| Crystal | Space group | Case | Functional | Result |
|---|---|---|---|---|
| FeNiZn₂ | No. 123 | (110) face, t_film = 7.4 Å | r2SCAN meta-GGA | mean nearest-neighbour (NN) spacing 2.460 angstrom; film thickness t from the outermost nuclear positions 5.669 angstrom; shortest interatomic distance 2.426 angstrom |
| CaCO₃-IIIb | - | (100) face, t_film = 8.7 Å | DFT (PBEsol) | mean nearest-neighbour (NN) spacing 1.483 angstrom; film thickness t from the outermost nuclear positions 6.951 angstrom; shortest interatomic distance 1.262 angstrom |
| CaSnF6 | Fm-3m | (001) surface, 8.4 Å film | HSE06 hybrid DFT | mean nearest-neighbour (NN) spacing 2.001 angstrom; film thickness t from the outermost nuclear positions 8.388 angstrom; shortest interatomic distance 1.902 angstrom |
| LaZrPd2 | - | (110) film, about 7 Å thick (on the ordered crystal's own axes), with Sc for the outermost La | DFT (PBEsol) | mean nearest-neighbour (NN) spacing 2.792 angstrom; vertical distance between the top and bottom atoms 4.638 angstrom; shortest interatomic distance between a substituted site and the remainder of the film 3.146 angstrom |
| SnGe₅S₄Se₈ | - | 2D form | DFT (PBEsol) | mean nearest-neighbour (NN) spacing 2.481 angstrom; vertical distance between the top and bottom atoms 3.157 angstrom; unit-cell parameter a 7.122 angstrom; b 9.385 angstrom; mean Sn–neighbor distance (6 nearest neighbors) 2.596 angstrom; mean Ge–neighbor distance (6 nearest neighbors) 2.517 angstrom |
| Sc4WRu5 | P4/mmm | (110) surface, 6.6 Å film | r2SCAN meta-GGA | mean nearest-neighbour (NN) spacing 2.661 angstrom; film thickness t from the outermost nuclear positions 4.734 angstrom; shortest interatomic distance 2.508 angstrom |
| SrNi₂Ga₂ | No. 129 | (100) face, t_film = 8.4 Å | r2SCAN meta-GGA | mean nearest-neighbour (NN) spacing 2.493 angstrom; film thickness t from the outermost nuclear positions 6.530 angstrom; shortest interatomic distance 2.295 angstrom |
| Pb₂CdSnSe₄ | No. 160 | (112̄0) face, t_film = 4.2 Å | HSE06 hybrid DFT | mean nearest-neighbour (NN) spacing 2.743 angstrom; film thickness t from the outermost nuclear positions 2.247 angstrom; shortest interatomic distance 2.692 angstrom |
| Ga₂Al₂NP₃ | No. 8 | (010) face, t_film = 7.3 Å | HSE06 hybrid DFT | mean nearest-neighbour (NN) spacing 2.099 angstrom; film thickness t from the outermost nuclear positions 6.330 angstrom; shortest interatomic distance 1.804 angstrom |
| Zr3Ir2NiZnAl2 | Amm2 | (010) surface, 12.2 Å film | r2SCAN meta-GGA | mean nearest-neighbour (NN) spacing 2.596 angstrom; film thickness t from the outermost nuclear positions 10.62 angstrom; shortest interatomic distance 2.450 angstrom |
| Hf₃ZrTiSe₁₀ | No. 8 | 2D form, number of layers: 2 | HSE06+D3 | mean nearest-neighbour (NN) spacing 2.625 angstrom; vertical distance between the top and bottom atoms 9.494 angstrom; mean spacing of neighbouring layers 6.305 angstrom |
| BiIn₂SbTe₆ | No. 6 | 2D form, 1 monolayer | r2SCAN+D3(BJ) | mean nearest-neighbour (NN) spacing 2.960 angstrom; vertical distance between the top and bottom atoms 7.181 angstrom; unit-cell parameter a 4.294 angstrom; b 7.414 angstrom |
| Pb₄SnS₅ | No. 12 | (100) face, t_film = 12.0 Å | HSE06 hybrid DFT | mean nearest-neighbour (NN) spacing 2.714 angstrom; film thickness t from the outermost nuclear positions 10.87 angstrom; shortest interatomic distance 2.552 angstrom |
| Sr5Ca2 | C2/m | (001) surface, 9.1 Å film | r2SCAN meta-GGA | mean nearest-neighbour (NN) spacing 4.099 angstrom; film thickness t from the outermost nuclear positions 8.035 angstrom; shortest interatomic distance 4.063 angstrom |
| Ga₃Bi | No. 194 | (0001) face, t_film = 4.6 Å | DFT (PBEsol) | mean nearest-neighbour (NN) spacing 2.927 angstrom; film thickness t from the outermost nuclear positions 3.168 angstrom; shortest interatomic distance 2.880 angstrom |
| Ti2N2O | Cmc21 | (010) surface, 6.0 Å film | HSE06 hybrid DFT | mean nearest-neighbour (NN) spacing 1.787 angstrom; film thickness t from the outermost nuclear positions 5.822 angstrom; shortest interatomic distance 1.734 angstrom |
| PtSSe | No. 166 | 2D form, number of layers: 2 | HSE06+D3 | mean nearest-neighbour (NN) spacing 2.422 angstrom; vertical distance between the top and bottom atoms 8.337 angstrom; mean spacing of neighbouring layers 5.838 angstrom |
| Sr₃Al₂O₆ | No. 139 | (101) face, t_film = 7.4 Å | HSE06 hybrid DFT | mean nearest-neighbour (NN) spacing 2.012 angstrom; film thickness t from the outermost nuclear positions 7.029 angstrom; shortest interatomic distance 1.747 angstrom |
| TiNb | No. 129 | (101) face, t_film = 11.6 Å | r2SCAN meta-GGA | mean nearest-neighbour (NN) spacing 2.717 angstrom; film thickness t from the outermost nuclear positions 10.45 angstrom; shortest interatomic distance 2.602 angstrom |
| BaAsF | Cmcm | (100) surface, 8.9 Å film | r2SCAN meta-GGA | mean nearest-neighbour (NN) spacing 2.517 angstrom; film thickness t from the outermost nuclear positions 6.741 angstrom; shortest interatomic distance 2.458 angstrom |
| AuCu₂In₄ | - | slab cut parallel to the (100) plane, ~11 Å thick, indexed on the ordered crystal's axes, outermost In replaced by Cd | DFT (PBEsol) | mean nearest-neighbour (NN) spacing 2.623 angstrom; vertical distance between the top and bottom atoms 9.726 angstrom; shortest interatomic distance between a substituted site and the remainder of the film 2.626 angstrom |
| Na₆CdGe₂ | No. 12 | (010) face, t_film = 5.2 Å | r2SCAN meta-GGA | mean nearest-neighbour (NN) spacing 2.809 angstrom; film thickness t from the outermost nuclear positions 3.058 angstrom; shortest interatomic distance 2.564 angstrom |
| PtPd | P-6m2 | (11-20) surface, 9.5 Å film | r2SCAN meta-GGA | mean nearest-neighbour (NN) spacing 2.642 angstrom; film thickness t from the outermost nuclear positions 8.157 angstrom; shortest interatomic distance 2.601 angstrom |
| Ni8ZnSi2 | Immm | (001) surface, 10.6 Å film | r2SCAN meta-GGA | mean nearest-neighbour (NN) spacing 2.324 angstrom; film thickness t from the outermost nuclear positions 9.105 angstrom; shortest interatomic distance 2.255 angstrom |
| Cs₂BaSn₂S₄ | No. 12 | (010) face, t_film = 6.2 Å | HSE06 hybrid DFT | mean nearest-neighbour (NN) spacing 2.714 angstrom; film thickness t from the outermost nuclear positions 4.047 angstrom; shortest interatomic distance 2.332 angstrom |
| SrLa₄Ag₅ | No. 123 | (110) face, t_film = 8.0 Å | r2SCAN meta-GGA | mean nearest-neighbour (NN) spacing 3.189 angstrom; film thickness t from the outermost nuclear positions 5.610 angstrom; shortest interatomic distance 3.072 angstrom |
| SrNi₂Si₂ | No. 139 | (101) face, t_film = 3.7 Å | r2SCAN meta-GGA | mean nearest-neighbour (NN) spacing 2.330 angstrom; film thickness t from the outermost nuclear positions 2.925 angstrom; shortest interatomic distance 2.174 angstrom |
| In₂BiTe | No. 63 | (001) face, t_film = 6.1 Å | r2SCAN meta-GGA | mean nearest-neighbour (NN) spacing 2.981 angstrom; film thickness t from the outermost nuclear positions 4.054 angstrom; shortest interatomic distance 2.923 angstrom |
| Y2PtAs2 | P63mc | (11-20) surface, 8.5 Å film | DFT (PBEsol) | mean nearest-neighbour (NN) spacing 2.678 angstrom; film thickness t from the outermost nuclear positions 6.846 angstrom; shortest interatomic distance 2.433 angstrom |
| BaPtPdAl2 | Cmme | (110) surface, 8.9 Å film | r2SCAN meta-GGA | mean nearest-neighbour (NN) spacing 2.646 angstrom; film thickness t from the outermost nuclear positions 7.115 angstrom; shortest interatomic distance 2.458 angstrom |
| PtB | - | slab cut parallel to the (100) plane, approximately 8 Å thick, with Co on the outermost Pt sites | DFT (PBEsol) | mean nearest-neighbour (NN) spacing 1.874 angstrom; vertical distance between the top and bottom atoms 5.346 angstrom; shortest interatomic distance between a substituted site and the remainder of the film 1.948 angstrom |
| Pd8CuGe2 | Immm | (001) surface, 17.2 Å film | r2SCAN meta-GGA | mean nearest-neighbour (NN) spacing 2.558 angstrom; film thickness t from the outermost nuclear positions 15.63 angstrom; shortest interatomic distance 2.471 angstrom |